Computed values

According to HSE06+D3(BJ)//r2SCAN+rVV10, an adsorbed Co4 cluster on otherwise adsorbate-free wurtzite ZnO(101̄0) (unreacted on the surface) (remark: the same calculation in r2SCAN+rVV10 missed its lab check; rests on an intact structure that is metastable against reacting with the surface; the flat form isn't level) has an E(heaped or upright) − E(flat-lying) of 0.48 eV.